First-principles data

Zr3Bi in Pm-3n | r²SCAN | enthalpy of formation -0.3 eV/atom
Mo6C2H in P-31m | r²SCAN | enthalpy of formation 0.0 eV/atom
SrBe2Ge2 in P4/nmm | r²SCAN | enthalpy of formation -0.3 eV/atom
LaPtCd in P-62m | r²SCAN | enthalpy of formation -0.9 eV/atom
GdIrH2 in Cmcm | r²SCAN | enthalpy of formation -0.7 eV/atom
TiPt5Si in P4/mmm | GGA-PBEsol | enthalpy of formation -0.9 eV/atom
SrMg3Hg in P4/nmm | r²SCAN | enthalpy of formation -0.3 eV/atom
ScCo2Zn3 in Cmmm | r²SCAN | enthalpy of formation -0.1 eV/atom
Cu2In in Fd-3m | r²SCAN | enthalpy of formation 0.0 eV/atom; vs experiment: Cu2In (η, P63/mmc): formation enthalpy -24 kJ/mol
Ni2TaTe3 in P2_1/m | r²SCAN+rVV10 | enthalpy of formation -0.4 eV/atom
Na3Sm2Tl4 in P-3m1 | r²SCAN | enthalpy of formation -0.3 eV/atom
Li2BaSiSe4 in I-42m | r²SCAN+rVV10 | enthalpy of formation -1.4 eV/atom
LiBiSiO5 in Cc | r²SCAN | enthalpy of formation -1.9 eV/atom
molybdenum tetrafluoride oxide (MoOF4) in P2_1 | r²SCAN+D4 | enthalpy of formation -2.6 eV/atom; vs experiment: MoOF4 (P21/c): formation enthalpy -1380 kJ/mol
K2ZrH6 in P-62m | r²SCAN+rVV10 | enthalpy of formation -0.4 eV/atom
CsVBr3 in P63/mmc | r²SCAN+U+rVV10 | enthalpy of formation -1.6 eV/atom
Sc2OsB2 in Immm | r²SCAN | enthalpy of formation -0.6 eV/atom
Lu2ZrSb2 in P4/nmm | r²SCAN+rVV10 | enthalpy of formation -1.0 eV/atom
B2 TbZn | r²SCAN | enthalpy of formation -0.4 eV/atom
Sr3SnSe2S2 in Fmm2 | HSE | enthalpy of formation -1.8 eV/atom
Na8OF3 in R-3m | GGA-PBE | enthalpy of formation -1.6 eV/atom
SrLaOs2N4 in P4/mmm | r²SCAN | enthalpy of formation -0.7 eV/atom
Sm3BiO7 in Cmcm | r²SCAN | enthalpy of formation -2.9 eV/atom
La2C3 in C2/m | r²SCAN+rVV10 | enthalpy of formation -0.3 eV/atom